DFT results

* Sn-doped Si<sub>3</sub>Ge (P-4m2, 1.5×10²¹ cm⁻³, 4.17% of Si sites substituted), ordered alloy, periodic array of neutral dopants, site beside 2 Si and 2 Ge, at the undoped r2SCAN lattice, site symmetry mm2, no spin-orbit coupling: TASK on r2SCAN geometries (remark: not checked against measurements; another form is close in energy, and other methods may prefer it) free-carrier-to-dopant ratio n<sub>free</sub>/N<sub>dop</sub> (carriers in host bands) 0.00
* tin-doped R3m InGaZnO<sub>4</sub> with a dopant concentration of 3.1×10²¹ cm⁻³ (25% of the zinc sites), crystal with Ga and Zn in separate layers, periodic array of neutral dopants, at the undoped r2SCAN lattice, no spin-orbit coupling: r2SCAN meta-GGA (remark: not checked against measurements; one dopant per cell can't show mixed charge states) free-carrier-to-dopant ratio n<sub>free</sub>/N<sub>dop</sub> (carriers in host bands) 0.00
* 3C-SiC (F-43m) with Ge on 3.7% of the Si sites (1.8×10²¹ cm⁻³), periodic array of neutral dopants, at the undoped r2SCAN lattice, no spin-orbit coupling: LAK on r2SCAN geometries (remark: not checked against measurements) free-carrier-to-dopant ratio n<sub>free</sub>/N<sub>dop</sub> (carriers in host bands) 0.00
* ZnO (P63mc) with Cd on 2.78% of the Zn sites (1.2×10²¹ cm⁻³), periodic array of neutral dopants, at the undoped r2SCAN lattice, no spin-orbit coupling: LAK on r2SCAN geometries (remark: not checked against measurements) free-carrier-to-dopant ratio n<sub>free</sub>/N<sub>dop</sub> (carriers in host bands) 0.00
* SiGe (F-43m) with Sn replacing 1.56% of the Ge atoms (3.7×10²⁰ cm⁻³), ordered alloy, periodic array of neutral dopants, at the undoped r2SCAN lattice, no spin-orbit coupling: LAK on r2SCAN geometries (remark: not checked against measurements) free-carrier-to-dopant ratio n<sub>free</sub>/N<sub>dop</sub> (carriers in host bands) 0.00
* SiGe (F-43m) with Sn replacing 0.926% of the Ge atoms (2.2×10²⁰ cm⁻³), ordered alloy, periodic array of neutral dopants, at the undoped r2SCAN lattice, no spin-orbit coupling: r2SCAN meta-GGA (remark: not checked against measurements) free-carrier-to-dopant ratio n<sub>free</sub>/N<sub>dop</sub> (carriers in host bands) 0.00
* sulfur-doped R3m InGaZnO<sub>4</sub> with a dopant concentration of 3.1×10²¹ cm⁻³ (6.25% of the oxygen sites), crystal with Ga and Zn in separate layers, periodic array of neutral dopants, site beside 1 Ga and 3 Zn, at the undoped r2SCAN lattice, site symmetry 3m, no spin-orbit coupling: HSE06 on r2SCAN geometries (remark: not checked against measurements; another form is close in energy, and other methods may prefer it) free-carrier-to-dopant ratio n<sub>free</sub>/N<sub>dop</sub> (carriers in host bands) 0.00, energy separation of filled and empty bands in the doped crystal at the calculated k-points 2.535 eV
* 3C-SiC (space group F-43m) doped with 3.0×10²¹ cm⁻³ Ge occupying 6.25% of the Si sites, periodic array of neutral dopants, at the undoped r2SCAN lattice, no spin-orbit coupling: r2SCAN meta-GGA (remark: not checked against measurements) free-carrier-to-dopant ratio n<sub>free</sub>/N<sub>dop</sub> (carriers in host bands) 0.00
* InGaZnO4 (R3m) with B on 25% of the In sites (3.1×10²¹ cm⁻³), crystal with Ga and Zn in separate layers, periodic array of neutral dopants, at the undoped r2SCAN lattice, site symmetry m, no spin-orbit coupling: HSE06 on r2SCAN geometries (remark: not checked against measurements; the host is distorted throughout the cell) free-carrier-to-dopant ratio n<sub>free</sub>/N<sub>dop</sub> (carriers in host bands) 0.00
* Si-doped Ge (Fd-3m, 3.12 at.% substitutional Si, 1.4×10²¹ cm⁻³), periodic array of neutral dopants, at the undoped r2SCAN lattice, no spin-orbit coupling, conduction band edge taken at L: LAK on r2SCAN geometries (remark: not checked against measurements) free-carrier-to-dopant ratio n<sub>free</sub>/N<sub>dop</sub> (carriers in host bands) 0.00
* ZnO (P63mc) with Se on 2.78% of the O sites (1.2×10²¹ cm⁻³), periodic array of neutral dopants, at the undoped r2SCAN lattice, no spin-orbit coupling: LAK on r2SCAN geometries (remark: not checked against measurements) free-carrier-to-dopant ratio n<sub>free</sub>/N<sub>dop</sub> (carriers in host bands) 0.00
* 3C-SiC (F-43m) with Al on 3.7% of the C sites (1.8×10²¹ cm⁻³), periodic array of neutral dopants, at the undoped r2SCAN lattice, no spin-orbit coupling: LAK on r2SCAN geometries (remark: not checked against measurements; one dopant per cell can't show mixed charge states) free-carrier-to-dopant ratio n<sub>free</sub>/N<sub>dop</sub> (carriers in host bands) 0.00
* S-substituted SnO<sub>2</sub> (P42/mnm, O-site dopant fraction x = 2.08%, N_S = 1.1×10²¹ cm⁻³), periodic array of neutral dopants, at the undoped r2SCAN lattice, site symmetry m, no spin-orbit coupling: HSE06 on r2SCAN geometries (remark: not checked against measurements; another form is close in energy, and other methods may prefer it) free-carrier-to-dopant ratio n<sub>free</sub>/N<sub>dop</sub> (carriers in host bands) 0.00
* aluminum-doped R3m InGaZnO<sub>4</sub> with a dopant concentration of 3.1×10²¹ cm⁻³ (25% of the gallium sites), crystal with Ga and Zn in separate layers, periodic array of neutral dopants, at the undoped r2SCAN lattice, no spin-orbit coupling: TASK on r2SCAN geometries (remark: not checked against measurements) free-carrier-to-dopant ratio n<sub>free</sub>/N<sub>dop</sub> (carriers in host bands) 0.00
* B-substituted β-Ga<sub>2</sub>O<sub>3</sub> (C2/m, B on Ga sites, B/(B+Ga) = 4.17 at.%, 1.6×10²¹ cm⁻³), periodic array of neutral dopants, site beside 4 O, at the undoped r2SCAN lattice, site symmetry m, no spin-orbit coupling: TASK on r2SCAN geometries (remark: not checked against measurements; another form is close in energy, and other methods may prefer it) free-carrier-to-dopant ratio n<sub>free</sub>/N<sub>dop</sub> (carriers in host bands) 0.00
* P63mc 4H-SiC with 0.781% substitution of Si by Sn (3.8×10²⁰ cm⁻³), periodic array of neutral dopants, site beside 4 C (hexagonal), at the undoped r2SCAN lattice, site symmetry 3m, no spin-orbit coupling: TASK on r2SCAN geometries (remark: not checked against measurements; another form is close in energy, and other methods may prefer it) free-carrier-to-dopant ratio n<sub>free</sub>/N<sub>dop</sub> (carriers in host bands) 0.00
* 4H-SiC (P63mc) doped with germanium to 1.3×10²¹ cm⁻³ (2.78% of the carbon sites), periodic array of neutral dopants, site beside 4 Si (quasi-cubic), at the undoped r2SCAN lattice, site symmetry 3m, no spin-orbit coupling: LAK on r2SCAN geometries (remark: not checked against measurements; another form is close in energy, and other methods may prefer it) free-carrier-to-dopant ratio n<sub>free</sub>/N<sub>dop</sub> (carriers in host bands) 0.00
* SnO<sub>2</sub> (space group P42/mnm) with 3.12% of the Sn atoms replaced by Hf (8.6×10²⁰ cm⁻³), periodic array of neutral dopants, at the undoped r2SCAN lattice, no spin-orbit coupling: HSE06 on r2SCAN geometries (remark: not checked against measurements) free-carrier-to-dopant ratio n<sub>free</sub>/N<sub>dop</sub> (carriers in host bands) 0.00, calculated E<sub>C</sub> − E<sub>V</sub> of the undoped host 2.827 eV, energy separation of filled and empty bands in the doped crystal at the calculated k-points 2.942 eV
* 3C-SiC (F-43m) with Sn on 6.25% of the Si sites (3.0×10²¹ cm⁻³), periodic array of neutral dopants, at the undoped r2SCAN lattice, no spin-orbit coupling: TASK on r2SCAN geometries (remark: not checked against measurements) free-carrier-to-dopant ratio n<sub>free</sub>/N<sub>dop</sub> (carriers in host bands) 0.00
* SnO2 (P42/mnm) with Si on 6.25% of the Sn sites (1.7×10²¹ cm⁻³), periodic array of neutral dopants, at the undoped r2SCAN lattice, no spin-orbit coupling: LAK on r2SCAN geometries (remark: not checked against measurements) free-carrier-to-dopant ratio n<sub>free</sub>/N<sub>dop</sub> (carriers in host bands) 0.00
* 4H-SiC (P63mc) doped with tin to 1.0×10²¹ cm⁻³ (2.08% of the carbon sites), periodic array of neutral dopants, site beside 4 Si (hexagonal), at the undoped r2SCAN lattice, site symmetry 3m, no spin-orbit coupling: TASK on r2SCAN geometries (remark: not checked against measurements; another form is close in energy, and other methods may prefer it) free-carrier-to-dopant ratio n<sub>free</sub>/N<sub>dop</sub> (carriers in host bands) 0.00
* In<sub>2</sub>O<sub>3</sub> (cubic, Ia-3) with 6.25% Lu occupancy of the In sublattice (1.9×10²¹ cm⁻³), periodic array of neutral dopants, site beside 6 O, at the undoped r2SCAN lattice, site symmetry 2, no spin-orbit coupling: r2SCAN meta-GGA (remark: not checked against measurements; another form is close in energy, and other methods may prefer it) free-carrier-to-dopant ratio n<sub>free</sub>/N<sub>dop</sub> (carriers in host bands) 0.00
* thallium-doped R3m InGaZnO<sub>4</sub> with a dopant concentration of 1.4×10²¹ cm⁻³ (11.1% of the gallium sites), crystal with Ga and Zn in separate layers, periodic array of neutral dopants, at the undoped r2SCAN lattice, no spin-orbit coupling: TASK on r2SCAN geometries (remark: not checked against measurements) free-carrier-to-dopant ratio n<sub>free</sub>/N<sub>dop</sub> (carriers in host bands) 0.00
* In-substituted β-Ga<sub>2</sub>O<sub>3</sub> (C2/m, In on Ga sites, In/(In+Ga) = 8.33 at.%, 3.2×10²¹ cm⁻³), periodic array of neutral dopants, site beside 6 O, at the undoped r2SCAN lattice, no spin-orbit coupling: r2SCAN meta-GGA (remark: not checked against measurements) free-carrier-to-dopant ratio n<sub>free</sub>/N<sub>dop</sub> (carriers in host bands) 0.00
* 4H-SiC (P63mc) doped with tellurium to 1.3×10²¹ cm⁻³ (2.78% of the silicon sites), periodic array of neutral dopants, site beside 4 C (quasi-cubic), at the undoped r2SCAN lattice, site symmetry m, no spin-orbit coupling: TASK on r2SCAN geometries (remark: not checked against measurements; another form is close in energy, and other methods may prefer it; one dopant per cell can't show mixed charge states) free-carrier-to-dopant ratio n<sub>free</sub>/N<sub>dop</sub> (carriers in host bands) 0.00
* N-doped Si<sub>3</sub>Ge (P-4m2, 1.5×10²¹ cm⁻³, 12.5% of Ge sites substituted), ordered alloy, periodic array of neutral dopants, at the undoped r2SCAN lattice, site symmetry m, no spin-orbit coupling: LAK on r2SCAN geometries (remark: not checked against measurements; another form is close in energy, and other methods may prefer it; one dopant per cell can't show mixed charge states) free-carrier-to-dopant ratio n<sub>free</sub>/N<sub>dop</sub> (carriers in host bands) 0.00
* diamond-structure Ge (Fd-3m) in which Sn replaces 0.781% of the atoms (N_Sn = 3.4×10²⁰ cm⁻³), periodic array of neutral dopants, at the undoped r2SCAN lattice, no spin-orbit coupling, conduction band edge taken at L: r2SCAN meta-GGA (remark: not checked against measurements) free-carrier-to-dopant ratio n<sub>free</sub>/N<sub>dop</sub> (carriers in host bands) 0.00
* β-Ga2O3 (C2/m) with Al on 8.33% of the Ga sites (3.2×10²¹ cm⁻³), periodic array of neutral dopants, site beside 6 O, at the undoped r2SCAN lattice, site symmetry m, no spin-orbit coupling: LAK on r2SCAN geometries (remark: not checked against measurements; another form is close in energy, and other methods may prefer it) free-carrier-to-dopant ratio n<sub>free</sub>/N<sub>dop</sub> (carriers in host bands) 0.00
* Ge (Fd-3m) with C on 1.56% of the Ge sites (6.8×10²⁰ cm⁻³), periodic array of neutral dopants, at the undoped r2SCAN lattice, no spin-orbit coupling, conduction band edge taken at L: TASK on r2SCAN geometries (remark: not checked against measurements) free-carrier-to-dopant ratio n<sub>free</sub>/N<sub>dop</sub> (carriers in host bands) 0.00
* InAs (F-43m) with Bi replacing 1.56% of the As atoms (2.8×10²⁰ cm⁻³), periodic array of neutral dopants, at the undoped r2SCAN+rVV10 lattice, no spin-orbit coupling: TASK on r2SCAN geometries (remark: not checked against measurements) free-carrier-to-dopant ratio n<sub>free</sub>/N<sub>dop</sub> (carriers in host bands) 0.00
* InAs (space group F-43m) doped with Al to 1.1×10²¹ cm⁻³ (6.25% substitution of In), periodic array of neutral dopants, at the undoped r2SCAN+rVV10 lattice, no spin-orbit coupling: HSE06 on r2SCAN geometries (remark: not checked against measurements) free-carrier-to-dopant ratio n<sub>free</sub>/N<sub>dop</sub> (carriers in host bands) 0.00, calculated E<sub>C</sub> − E<sub>V</sub> of the undoped host 0.377 eV, energy separation of filled and empty bands in the doped crystal at the calculated k-points 0.436 eV
* Si<sub>3</sub>Ge (P-4m2) doped with nitrogen to 7.5×10²⁰ cm⁻³ (6.25% of the germanium sites), ordered alloy, periodic array of neutral dopants, at the undoped r2SCAN lattice, site symmetry m, no spin-orbit coupling: r2SCAN meta-GGA (remark: not checked against measurements; another form is close in energy, and other methods may prefer it; one dopant per cell can't show mixed charge states) free-carrier-to-dopant ratio n<sub>free</sub>/N<sub>dop</sub> (carriers in host bands) 0.00